First-principles data

RhCl(PF3)2* → Rh(PF3)2* + Cl* on Rh(111) precovered with 3.8 NH/nm², periodic surface cell of 1.57 square nanometres
functional: rev-vdW-DF2
remark: this method missed its lab check on clean surfaces' barriers; it may split as it lands
reaction barrier measured from the adsorbed reactant: 0.41 eV

decomposition of surface-bound HCOO to surface-bound CO2 and hydrogen adatom on Mo(110)
functional: rev-vdW-DF2
remark: this method missed its lab check
reaction barrier measured from the adsorbed reactant: 0.64 eV

dissociation of H from adsorbed AlH2(N(CH3)3), leaving AlH(N(CH3)3)* with H* also adsorbed, at Ni(111)
functional: RPBE//rev-vdW-DF2
reaction barrier measured from the adsorbed reactant: 0.01 eV

decomposition of surface-bound CHCHO to surface-bound C2H2 and oxygen adatom on Ru(10-15)
functional: RPBE//rev-vdW-DF2
reaction barrier measured from the adsorbed reactant: 0.63 eV

elementary step CH3O* → HCHO* + H* over the silicon-terminated (021) facet of C49-phase TiSi2 (axis convention a < c < b)
functional: rev-vdW-DF2
remark: this method missed its lab check
reaction barrier measured from the adsorbed reactant: 1.68 eV

decomposition of surface-bound OSiO to surface-bound SiO and oxygen adatom on Ir(111)
functional: rev-vdW-DF2
remark: this method missed its lab check
reaction barrier measured from the adsorbed reactant: 0.97 eV

decomposition of surface-bound AlH2Cl to surface-bound AlH2 and chlorine adatom on W(110)
functional: optB88-vdW//rev-vdW-DF2
remark: the same calculation in rev-vdW-DF2 missed its lab check; the barrier may be far too high, as the path may not begin at the reactant's lowest pose
reaction barrier measured from the adsorbed reactant: 0.70 eV
apparent activation energy relative to the gas-phase reactant: -2.55 eV

dissociation of Mo(NH2)(CO)5* into Mo(CO)5* and NH2* on Mo/N-terminated β-Mo2N(001)
functional: RPBE//rev-vdW-DF2
reaction barrier measured from the adsorbed reactant: 0.63 eV

reaction Al(N(CH3)2)2(iPr-amd)* → Al(N(CH3)2)2* + iPr-amd* on Al/Ni-terminated NiAl(110), iPr-amd: N,N'-diisopropylacetamidinate
functional: r²SCAN+rVV10//rev-vdW-DF2
remark: the same calculation in rev-vdW-DF2 missed its lab check; the barrier may be too low, as DFT didn't follow the whole path
reaction barrier measured from the adsorbed reactant: 0.65 eV
apparent activation energy relative to the gas-phase reactant: -1.52 eV